Simulation summary

- polar orthorhombic (Pca21) ZrO<sub>2</sub> with Sr on 6.25% of the cation sites and compensating vacancies on 3.12% of the O sites, (111) film, 0% epitaxial strain, one Zr<sub>30</sub>Sr<sub>2</sub>O<sub>62</sub> SQS supercell: LDA (remark: not checked against measurements) calculated band gap (counting any defect levels) 3.46 eV
- Ca-doped rock-salt MgO (2 Ca replacing Mg in 16 formula units), one quasi-random cell, stress-free, space group Fmmm: HSE06 on r2SCAN+rVV10 geometries (remark: not checked against measurements) calculated band gap 6.31 eV
- polar orthorhombic (Pca21) Hf0.5Zr0.5O2 with Mg on 6.25% of the cation sites and compensating vacancies on 3.12% of the O sites, stress-free, one quasi-random Hf15Zr15Mg2O62 cell: HSE06 on r2SCAN+rVV10 geometries (remark: not checked against measurements) calculated band gap (counting any defect levels) 5.37 eV
- planar-constrained hexagonal h-GaN with 12.5% of the cations replaced by Ca and 12.5% by Ti, fully relaxed, single Ga<sub>36</sub>Ca<sub>6</sub>Ti<sub>6</sub>N<sub>48</sub> SQS: r2SCAN (remark: the same calculation in HSE06 missed its lab check) calculated band gap (counting any defect levels) 1.69 eV
- the head-to-tail 90° domain wall on (101) in polar orthorhombic (Pca21) HfO2, a twin that exchanges a and c, by the operation (c,-b,a): r2SCAN+rVV10 (remark: not checked against measurements) calculated band gap (of a single domain, on the supercell's k-mesh) 4.94 eV, calculated band gap (with the walls, on the supercell's k-mesh) 4.51 eV, valence band edge relative to a single domain's 0.34 eV, conduction band edge relative to a single domain's -0.09 eV, size of the potential step across the wall 0.17 eV
- monoclinic HfO<sub>2</sub>, space group P21/c, doped with barium (6.25% of cation sites) and containing 3.12% compensating oxygen vacancies, coherent with the (001) plane of the polar phase at +2% biaxial strain, in its own most stable orientation, one SQS supercell (Hf<sub>30</sub>Ba<sub>2</sub>O<sub>62</sub>): HSE06 on r2SCAN+rVV10 geometries (remark: not checked against measurements; the monoclinic phase is strongly distorted) calculated band gap (counting any defect levels) 5.20 eV
- monoclinic ZrO<sub>2</sub> (P21/c) alloyed with Ge at 3.12% of the metal sites, fully relaxed, single Zr<sub>31</sub>GeO<sub>64</sub> SQS: HSE06 on r2SCAN+rVV10 geometries (remark: not checked against measurements) calculated band gap (counting any defect levels) 5.09 eV
- tetragonal (P42/nmc) ZrO<sub>2</sub> co-doped with 3.12 at.% Ba and 6.25 at.% Ta (cation basis), fully relaxed, single Zr<sub>29</sub>Ta<sub>2</sub>BaO<sub>64</sub> SQS: HSE06 (remark: not checked against measurements; the tetragonal cell is distorted, and is tetragonal only on average) calculated band gap (counting any defect levels) 5.48 eV
- Mg-Mo codoped zincblende AlN with 12.5% and 4.17% of the cations replaced, respectively, fully relaxed, single Al<sub>40</sub>Mg<sub>6</sub>Mo<sub>2</sub>N<sub>48</sub> SQS: HSE06 on r2SCAN+rVV10 geometries (remark: this method missed its lab check) calculated band gap (counting any defect levels) 1.53 eV
- perovskite-structured SrTiO<sub>3</sub>, pseudomorphic (110) layer, biaxial strain ε<sub>∥</sub> = -0.5%, sp. gr. Cm: DD-PBE0 on r2SCAN+rVV10 geometries (remark: not checked against measurements; its symmetry isn't settled) calculated band gap 3.38 eV
- polar orthorhombic (Pca21) Hf0.5Zr0.5O2 with uncompensated vacancies on 1.56% of the O sites, (001) film at -2% biaxial strain, one quasi-random Hf16Zr16O63 cell: r2SCAN+rVV10 (remark: not checked against measurements) calculated band gap (counting any defect levels) 1.84 eV
- (Mg, Si)-codoped w-GaN with Mg on 12.5% and Si on 12.5% of cation sites, stress-free, single Ga<sub>36</sub>Mg<sub>6</sub>Si<sub>6</sub>N<sub>48</sub> special quasirandom structure, collective polarization reversal through the hexagonal-BN-like intermediate: HSE06 on r2SCAN+rVV10 geometries calculated band gap (at the transition state) 2.77 eV
- (Zn, Mo)-codoped w-AlN with Zn on 12.5% and Mo on 4.17% of cation sites, stress-free, single Al<sub>40</sub>Zn<sub>6</sub>Mo<sub>2</sub>N<sub>48</sub> special quasirandom structure, collective polarization reversal through the hexagonal-BN-like intermediate: HSE06 on r2SCAN+rVV10 geometries (remark: a structure has almost no gap, so the k-mesh may be too coarse) calculated band gap (at the transition state) 0.70 eV
- zinc blende AlN with Zn on 25% of the cation sites and Hf on 25% of the cation sites, stress-free, one quasi-random Al24Zn12Hf12N48 cell: r2SCAN (remark: the same calculation in HSE06 missed its lab check) calculated band gap (counting any defect levels) 1.73 eV
- wurtzite ZnO alloyed with Mg at 16.7% of the cation sites, fully relaxed, single Zn<sub>40</sub>Mg<sub>8</sub>O<sub>48</sub> SQS: r2SCAN+rVV10 (remark: the same calculation in HSE06 missed its lab check) calculated band gap (counting any defect levels) 1.62 eV
- AlN with 8.33% cation-site B doping in the layered-hexagonal (h-BN-type) phase, layers held planar, epitaxial constraint: wurtzite-phase (0001), biaxial strain -3%, single quasirandom configuration, Al<sub>44</sub>B<sub>4</sub>N<sub>48</sub>: LDA (remark: the same calculation in HSE06 missed its lab check) calculated band gap (counting any defect levels) 3.89 eV
- 180° wall between polar domains on the (31-40) plane of wurtzite AlN, IDB* wall with one kink per 3.5 unit cells, moving by kink propagation, +2% biaxial strain in the basal plane: HSE06 on r2SCAN+rVV10 geometries (remark: not checked against measurements; small changes of the gap are unreliable) calculated band gap (of a single domain, on the supercell's k-mesh) 5.20 eV, calculated band gap (with the walls, on the supercell's k-mesh) 5.09 eV, valence band edge relative to a single domain's 0.08 eV, conduction band edge relative to a single domain's -0.03 eV
- tetragonal (P42/nmc) Hf0.5Zr0.5O2 with Ce on 37.5% of the cation sites, stress-free, one quasi-random Ce12Hf10Zr10O64 cell: HSE06 (remark: not checked against measurements; the tetragonal cell is distorted, and is tetragonal only on average) calculated band gap (counting any defect levels) 3.88 eV
- 180° wall between polar domains on the (10-10) plane of wurtzite CdS, zigzag IDB* between domains of opposite polarity: HSE06 on r2SCAN+rVV10 geometries (remark: not checked against measurements; small changes of the gap are unreliable) calculated band gap (of a single domain, on the supercell's k-mesh) 2.18 eV, calculated band gap (with the walls, on the supercell's k-mesh) 2.20 eV, valence band edge relative to a single domain's 0.01 eV, conduction band edge relative to a single domain's 0.03 eV
- polar orthorhombic (Pca21) HfO<sub>2</sub> with Sr on 3.12% of the cation sites and compensating vacancies on 1.56% of the O sites, (111) epitaxial film, -2% biaxial strain, alloy modeled by one Hf<sub>31</sub>SrO<sub>63</sub> SQS, polarization reversal of 32 formula units along the lowest path found without constraints: HSE06 on r2SCAN+rVV10 geometries calculated band gap (at the transition state) 5.39 eV
- (Sc, H) co-doped rutile TiO<sub>2</sub> (1 Ti-site Sc and 1 interstitial H in 8 f.u.), lowest-energy configuration found, zero stress, space group P1: DD-PBE0 on r2SCAN+rVV10 geometries (remark: not checked against measurements) calculated band gap 3.47 eV
- Al<sub>0.75</sub>Sc<sub>0.25</sub>N with 16.7% cation-site Ga doping in the layered-hexagonal (h-BN-type) phase, layers held planar, epitaxial constraint: wurtzite-phase (0001), biaxial strain -2%, single quasirandom configuration, Al<sub>28</sub>Sc<sub>12</sub>Ga<sub>8</sub>N<sub>48</sub>: HSE06 on r2SCAN+rVV10 geometries (remark: this method missed its lab check) calculated band gap (counting any defect levels) 3.16 eV
- 6.25 cat.% La-doped ZrO<sub>2</sub> in the m-phase (P21/c) with 1.56% of its O sites vacant for charge balance and the dopants progressively filling adjoining cation layers perpendicular to the b direction of the ferroelectric cell, relaxed lattice, Zr<sub>30</sub>La<sub>2</sub>O<sub>63</sub> simulation cell: HSE06 on r2SCAN+rVV10 geometries (remark: not checked against measurements) calculated band gap (counting any defect levels) 4.95 eV
- rock salt GaN with Mg on 4.17% of the cation sites and Si on 4.17% of the cation sites, stress-free, one quasi-random Ga44Mg2Si2N48 cell: PBEsol (remark: the same calculation in HSE06 missed its lab check) calculated band gap (counting any defect levels) 0.58 eV